- In2O5P in No. 2: AMSET without the carriers' screening of phonons (r2SCAN's bands fitted to HSE06's, with spin-orbit coupling) mobility of holes at 900 K by AMSET 0.0 cm²/(V s), peak power factor with holes at 900 K by AMSET 1.0 μW/(cm K²), Seebeck coefficient with 10¹⁹ holes per cm³ at 900 K by AMSET 592 μV/K, peak figure of merit with holes at 900 K for an assumed lattice 0.09, mobility of holes at 900 K by AMSET along the second-best axis 0.0 cm²/(V s), rate at which polar phonons scatter holes in the pure crystal at 900 K 1699.9 per ps
- cesium silver tantalum telluride (Cs2AgTaTe4) in No. 70: AMSET without the carriers' screening of phonons (r2SCAN's bands fitted to HSE06's, with spin-orbit coupling) mobility of holes at 900 K by AMSET 1 cm²/(V s), peak power factor with holes at 900 K by AMSET 2.9 μW/(cm K²), Seebeck coefficient with 10¹⁹ holes per cm³ at 900 K by AMSET 513 μV/K, peak figure of merit with holes at 900 K for an assumed lattice 0.23, mobility of holes at 900 K by AMSET along the second-best axis 1 cm²/(V s), rate at which polar phonons scatter holes in the pure crystal at 900 K 647.2 per ps
- barium yttrium indium telluride (Ba2YInTe5) in No. 36: AMSET without the carriers' screening of phonons (r2SCAN's bands fitted to HSE06's, with spin-orbit coupling) mobility of holes at 900 K by AMSET 4 cm²/(V s), peak power factor with holes at 900 K by AMSET 3.1 μW/(cm K²), Seebeck coefficient with 10¹⁹ holes per cm³ at 900 K by AMSET 422 μV/K, peak figure of merit with holes at 900 K for an assumed lattice 0.25, mobility of holes at 900 K by AMSET along the second-best axis 4 cm²/(V s), rate at which polar phonons scatter holes in the pure crystal at 900 K 445.0 per ps
- magnesium beryllium telluride (MgBe2Te3) in No. 9: AMSET without the carriers' screening of phonons (r2SCAN's bands fitted to HSE06's, with spin-orbit coupling) mobility of holes at 900 K by AMSET 21 cm²/(V s), peak power factor with holes at 900 K by AMSET 15.8 μW/(cm K²), Seebeck coefficient with 10¹⁹ holes per cm³ at 900 K by AMSET 427 μV/K, peak figure of merit with holes at 900 K for an assumed lattice 0.88, mobility of holes at 900 K by AMSET along the second-best axis 20 cm²/(V s), rate at which polar phonons scatter holes in the pure crystal at 900 K 121.3 per ps